DFT results

formula, system, theory, result
intermediate that forms when the F⁻ ion cleaves the Ge–Si bond of an aqueous GeH(SiH3)2-SiH3 cluster representing SiGe, "3 further explicit waters, etchant at 1 mol/L, direct path with no adduct; at this point: with the bond broken and a new group on the center", B3LYP-D4/C-PCM, Ge-Si bond distance (bond to the leaving group) 4.430 Å
the second intermediate in the aqueous cleavage of the Ge-Si bond of Ge(OH)2F-SiH3 (a cluster model of SiGe) by water, "3 further explicit waters, in pure water, associative path; at this point: with the bond broken and a new group on the center", B3LYP-D4/C-PCM, Ge-Si bond distance (bond to the leaving group) 4.161 Å
transition state in the aqueous cleavage of the Ge-Si bond of Ge(SiH3)2F-SiH3 (a cluster model of SiGe) by HF2⁻, "3 further explicit waters, etchant at 1 mol/L, direct path with no adduct; at this point: Ge-F forms, Si-F forms, Ge-Si breaks and H transfer", B3LYP-D4/C-PCM, Ge-Si bond distance (bond to the leaving group) 3.200 Å; imaginary-mode frequency νi (magnitude) 155 cm-1; Ge···F distance for the bond being formed 1.903 Å; angle of the bond being formed to the leaving-group bond 167 °
intermediate in the aqueous oxidation of the Ge-Si bond of GeH(GeH3)(SiH3)-SiH3 (a cluster model of SiGe) by H2O2, "3 further explicit waters, etchant at 1 mol/L, multistep oxidation; at this point: with the bond broken and nothing in its place", B3LYP-D4/C-PCM, Ge-Si bond distance (bond to the leaving group) 4.608 Å
second transition state in the aqueous cleavage of the Ge-Si bond of Ge(SiH3)(OH)2-SiH3 (a cluster model of SiGe) by HF with HCl, "3 further explicit waters, etchant at 1 mol/L, its parts already together, associative path; at this point: Ge-Si breaks and H transfer", B3LYP-D4/C-PCM, Ge-Si bond distance (bond to the leaving group) 2.651 Å; imaginary-mode frequency νi (magnitude) 913 cm-1
first transition state in the aqueous oxidation of the Ge-Si bond of GeH(OH)2-SiH3 (a cluster model of SiGe) by H2O2, "3 further explicit waters, etchant at 1 mol/L, multistep oxidation; at this point: Si-O forms and 2 H transfers", B3LYP-D4/C-PCM, Ge-Si bond distance (bond to the leaving group) 2.411 Å; imaginary-mode frequency νi (magnitude) 528 cm-1
intermediate in the aqueous cleavage of the Ge-Si bond of GeH(GeH3)2-SiH3 (a cluster model of SiGe) by water, "3 further explicit waters, in pure water, direct path with no adduct; at this point: with the bond broken and a new group on the center", B3LYP-D4/C-PCM, Ge-Si bond distance (bond to the leaving group) 4.904 Å; new Ge–O bond length 1.927 Å; angle θ between the newly formed bond and the bond to the leaving group (LG) 74 °
intermediate in the aqueous oxidation of the Ge-Si bond of Ge(SiH3)2F-SiH3 (a cluster model of SiGe) by peracetic acid, "3 further explicit waters, etchant at 1 mol/L, multistep oxidation; at this point: with the bond whole", B3LYP-D4/C-PCM, Ge-Si bond distance (bond to the leaving group) 2.411 Å
second transition state in the aqueous oxidation of the Ge-Si bond of Ge(SiH3)F2-SiH3 (a cluster model of SiGe) by HO2⁻, "3 further explicit waters, etchant at 1 mol/L, multistep oxidation; at this point: Si-O forms, Ge-Si breaks and Ge-O breaks", B3LYP-D4/C-PCM, Ge-Si bond distance (bond to the leaving group) 2.420 Å; imaginary-mode frequency νi (magnitude) 103 cm-1
second transition state in the aqueous oxidation of the Ge-Si bond of GeHF2-SiH3 (a cluster model of SiGe) by H2O2, "3 further explicit waters, etchant at 1 mol/L, multistep oxidation; at this point: Ge-Si breaks and H transfer", B3LYP-D4/C-PCM, Ge-Si bond distance (bond to the leaving group) 2.769 Å; imaginary-mode frequency νi (magnitude) 323 cm-1
the second transition state in the aqueous cleavage of the Ge-Si bond of GeHF2-SiH3 (a cluster model of SiGe) by F⁻, "3 further explicit waters, etchant at 1 mol/L, associative path; at this point: Ge-O forms", B3LYP-D4/C-PCM, Ge-Si bond distance (bond to the leaving group) 2.402 Å; imaginary-mode frequency νi (magnitude) 48 cm-1; Ge···O distance for the bond being formed 2.529 Å; angle of the bond being formed to the leaving-group bond 79 °
third transition state for cleavage of the Ge–Si bond in the SiGe cluster model GeF3-SiH3 by HF2⁻ in aqueous solution, "3 further explicit waters, etchant at 1 mol/L, associative path; at this point: Ge-Si breaks and H transfer", B3LYP-D4/C-PCM, Ge-Si bond distance (bond to the leaving group) 2.793 Å; imaginary-mode frequency νi (magnitude) 1380 cm-1